Calculated properties

formula, case, functional, cell parameter a [Å], average distance from each atom to its closest neighbor [Å], thickness between the outermost atoms [Å], distance between the centres of the two layers [Å]
BiSbSe2Te, "sheet, two layers, turned 180°, Se over Te", PBE+D3(BJ), 4.148, 2.901, 17.06, 9.816
SbNbC₂, "two-dimensional crystal, 2L, θ = 180°, Sb atop C", PBE+D3(BJ), 3.391, 2.094, 10.92, 7.251